- Na4AlCr3O8 in R-3m: r2SCAN+U magnitude of the Cr quadrupole coupling constant 4.19 MHz, highest ν_NQR(Cr) 2.12 MHz
- ErMn4Al8 in I4/mmm: DFT-r2SCAN ωp 2.61 eV, r.m.s. Fermi speed 3.72 ×10⁵ m/s, λ × ρ0 28.3 ×10⁻¹⁶ Ω m², lowest plasma frequency ωp 2.31 eV, ħω_p (max) 3.13 eV, electrical resistivity times electron mean free path (ρ·λ) for transport along the best axis 19.4 ×10⁻¹⁶ Ω m²
- Y₄AsPS₂ in P2/m, No. 10: DFT-r2SCAN volume per atom 22.5 Å³ per atom
- Ca₅Au₅Zn₂ in C2/m, No. 12: DFT-r2SCAN volume per atom 23.7 Å³ per atom
- LaRu₂GeAs in I4mm, No. 107: DFT-r2SCAN dNN(Ru–As) 2.43 angstrom, dNN(Ru–Ge) 2.44 angstrom, dNN(La–As) 3.31 angstrom
- Pd₆Sn₂Si in P-62m, No. 189: DFT-r2SCAN shear modulus of elasticity 49.5 GPa, Young modulus 134 GPa, Poisson's ratio σ 0.36, mass density 10.4 g/cm3, bulk modulus under hydrostatic loading 154 GPa, A^U 0.77
- RbPuS4 in P4/nbm: DFT-HSE06 computed direct band gap 2.18 eV
- PtCu₄Au in Immm, No. 71: DFT-r2SCAN reflectance at 450 nm 61 %, reflectance at 550 nm 64 %, reflectance at 633 nm 65 %, reflectance at 650 nm 65 %